RPBE predicts that the (01-11) surface of Lu2CoGa3 (space group P-3m1) (remark: on (01−11), next to Co and Lu) has an E_ads(dissociated CO2, adjacent fragments, RPBE) of -2.07 eV.
RPBE predicts that a (001)-oriented Zr5TcZn4 surface (space group P4/mmm) (remark: on the Zr side of (001), next to Tc and Zr) has an E_ads(dissociated CO2, adjacent fragments, RPBE) of -3.85 eV.
RPBE predicts that a (110)-oriented In3GaSb4 surface (space group P-43m) (remark: on (110), nearest to In) has an E_ads(dissociated CO2, adjacent fragments, RPBE) of 1.24 eV.
RPBE predicts that a (100)-oriented K2Zn5As4 surface (space group Cmcm) (remark: on (100), C next to Zn, O to As and K) has an E_ads(dissociated CO2, adjacent fragments, RPBE) of 1.85 eV.
RPBE predicts that the (112) surface of KPdSn3 (space group I4mm) (remark: on the Pd side of (112), C next to Pd, O to K and Sn) has an E_ads(dissociated CO2, adjacent fragments, RPBE) of 0.21 eV.
RPBE predicts that a (010)-oriented FeRh6In3 surface (space group P21/m) (remark: on (010), C next to Rh, O to Fe, In and Rh) has an E_ads(dissociated CO2, adjacent fragments, RPBE) of -0.26 eV.
RPBE gives a (100)-oriented InSbSe surface (space group Pbam) (remark: on (100), C nearest to In, O to In and Sb) an E_ads(dissociated CO2, adjacent fragments, RPBE) of 1.87 eV.
RPBE predicts that the (10-14) surface of NdZnGe (space group P63/mmc) (remark: on (10−14), next to Nd and Zn) has an E_ads(dissociated CO2, adjacent fragments, RPBE) of -1.31 eV.
RPBE predicts that the (100) surface of AgIn3Sb2Te2 (space group P-4m2) (remark: on the In2SbTe side of (100), C nearest to In, O to In and Sb) has an E_ads(dissociated CO2, adjacent fragments, RPBE) of 1.71 eV.
RPBE gives a (001)-oriented Tm2Rh3Ge5 surface (space group C2/c) (remark: on (001), C next to Rh, O to Ge and Tm) an E_ads(dissociated CO2, adjacent fragments, RPBE) of -0.50 eV.
RPBE predicts that a (001)-oriented In5Bi2Te surface (space group Cm) (remark: on the In side of (001), C nearest to Te, O to In) has an E_ads(dissociated CO2, adjacent fragments, RPBE) of 1.25 eV.
RPBE gives a (103)-oriented TmNi2Ge2 surface (space group I4/mmm) (remark: on (103), C next to Ni, O to Ge and Tm) an E_ads(dissociated CO2, adjacent fragments, RPBE) of -1.44 eV.
RPBE predicts that a (10-2)-oriented FeCo6Zn3 surface (space group P21/m) (remark: on (10−2), C next to Co, O to Co, Fe and Zn) has an E_ads(dissociated CO2, adjacent fragments, RPBE) of -0.91 eV.
RPBE gives a (011)-oriented MnP-type PdSi surface (space group Pnma) (remark: on (011), next to Si) an E_ads(dissociated CO2, adjacent fragments, RPBE) of -0.02 eV.
RPBE predicts that a (110)-oriented chalcopyrite CuGaTe2 surface (remark: on (110), C nearest to Ga, O to Ga and Te) has an E_ads(dissociated CO2, adjacent fragments, RPBE) of 2.14 eV.
RPBE predicts that a (100)-oriented luzonite-type In3GaAs4 surface (space group P-43m) (remark: on (100), C nearest to In, O to As and In) has an E_ads(dissociated CO2, adjacent fragments, RPBE) of 1.76 eV.
RPBE predicts that a (111)-oriented MnCo7 surface (space group Fm-3m) (remark: on the MnCo3 side of (111), C next to Co, O to Co and Mn) has an E_ads(dissociated CO2, adjacent fragments, RPBE) of -0.78 eV.
RPBE predicts that a (11-20)-oriented CdIn4Sb4S surface (space group R3m) (remark: on (11−20), C nearest to In, O to In and Sb) has an E_ads(dissociated CO2, adjacent fragments, RPBE) of 1.61 eV.
RPBE predicts that a (10-2)-oriented Rh7In3 surface (space group P21/m) (remark: on (10−2), C next to Rh, O to In and Rh) has an E_ads(dissociated CO2, adjacent fragments, RPBE) of 0.28 eV.
RPBE gives a (112)-oriented CeZn2Al2 surface (space group I4/mmm) (remark: on (112), next to Al and Ce) an E_ads(dissociated CO2, adjacent fragments, RPBE) of -0.70 eV.
RPBE predicts that a (0001)-oriented Pt2S3 surface (space group R-3m) (remark: on (0001), nearest to S) has an E_ads(dissociated CO2, adjacent fragments, RPBE) of 2.32 eV.